formula, space group, theory, incompressibility [GPa]
AlMo5, Cmmm, r²SCAN, 233
ThFe2Si2, I4/mmm, GGA-PBEsol, 168